{"formula": "InAl3As3Sb", "sg": "No. 46", "xc": "SevenNet-0 (machine-learned potential)", "volume [Å³ per atom]": 26.5}
{"formula": "Ga6N5P", "sg": "No. 8", "case": "+1.5% biaxial strain in the (001) plane", "xc": "GGA-PBEsol", "volume [Å³ per atom]": 12.8}
{"formula": "InAgO", "sg": "No. 28", "xc": "rev-vdW-DF2", "volume [Å³ per atom]": 19.1}
{"formula": "CdMnO2", "sg": "No. 47", "xc": "GGA-PBE", "calculated band gap [eV]": 0.00}